First-principles data

When the scandium indium gallium oxide ScIn2GaO6 [R3, #146] (biaxially strained by +2% in the (0001) plane) is calculated with DFT (PBE) (remark: doubtful), the E_strain is 9.347 meV atom⁻¹.